Simulation summary

Ga dangling bond with two Sb and one O back-bond near the Al2O3/Ga-terminated GaSb(001) interface, 0.2 Å into the GaSb from interface 1, the upper cation-terminated (001) face of GaSb against Al2O3, total charge 0, reaction: Ga• + HF → Ga-F + H
functional: LC-ωPBE
remark: one path at one site in one model; the released atom ends up bonded, not free; an end point may not be fully relaxed; the path dips below its start; the reactants have a lower arrangement; not checked against measurements
E_IS relative to neutral DB + HF(g): 0.01 eV

a Si dangling bond (backed by three Si) near the interface of HfSiO4 on Si(001), 0.5 Å into the Si from interface 2, the lower (001) face of Si against HfSiO4, total charge 0, reaction: Si• + HF → Si-F + H
functional: DFT-r2SCAN
remark: one path at one site in one model; the released atom ends up bonded, not free; not checked against measurements
E_IS relative to neutral DB + HF(g): -0.41 eV
transition-state energy, E_TS, with the bare neutral dangling bond and HF in the gas phase as the energy zero: 1.00 eV
final-state energy relative to the isolated neutral dangling bond and gas-phase HF: -0.69 eV